With r²SCAN+rVV10//rev-vdW-DF2, we obtain for the reaction Si2Cl6* → 2 SiCl3* on Ni/Si-terminated NiSi(111) precovered with 1.9 (EtCp) per nm² (1.54 nm² cell) (remark: the same calculation in rev-vdW-DF2 missed its lab check on clean surfaces' barriers; a lower path, on which other bonds change too, may exist; no saddle, and the path may rise further) a forward barrier on the proposed reaction coordinate, measured from the adsorbed reactant of 1.64 eV and an apparent activation energy along the proposed path, relative to the reactant in the gas phase of 1.02 eV.
With RPBE//rev-vdW-DF2, we obtain for the reaction Ti(CH3)Cl3* → TiCl3* + CH3* on Al-terminated γ-TiAl(110) precovered with 8.8 Cl per nm² (1.37 nm² cell) (remark: the surface itself rearranges; the layer rearranges into a lower form than its reference; an adsorbed state may be short-lived; the layer has a lower arrangement that the search missed; counts from the reactant's rearranged layer; the top may be too high, as its layer is in a higher form than the reactant's; the search may have missed a lower arrangement of the layer; may include a further rebuilding of the surface; the layer is metastable; no saddle, and the path may rise further; the reactant is unbound in this method, so this means little) a forward barrier on the proposed reaction coordinate, measured from the adsorbed reactant of 3.33 eV.
With r²SCAN+rVV10//rev-vdW-DF2, we obtain for the reaction CoCp(CO)2* → CoCp(CO)* + CO* on Co/Si-terminated CoSi(100) precovered with 2.6 N(CH3)2 per nm² (1.56 nm² cell) (remark: the same calculation in rev-vdW-DF2 missed its lab check on clean surfaces' barriers; the energy of spin polarization is rev-vdW-DF2's; an adsorbed state may be short-lived; no saddle, as the path falls straight to the products; the slab's lower magnetic state isn't used) a forward barrier on the proposed reaction coordinate, measured from the adsorbed reactant of 0.37 eV.
Calculations on SiH<sub>3</sub>N(CH<sub>3</sub>)<sub>2</sub>* dissociation into SiH<sub>2</sub>N(CH<sub>3</sub>)<sub>2</sub>* and H* on Si-terminated NbSi<sub>2</sub>(10-12) with 5.2 preadsorbed I atoms per nm² (1.53 nm² cell) with optB88-vdW//rev-vdW-DF2 (remark: the same calculation in rev-vdW-DF2 missed its lab check on clean surfaces' barriers; an adsorbed state may be short-lived; the surface itself rearranges; the layer rearranges into a higher form than its reference, and a lower one may exist; no saddle, as the path falls straight to the products) yield a forward barrier on the proposed reaction coordinate, measured from the adsorbed reactant of 0.28 eV.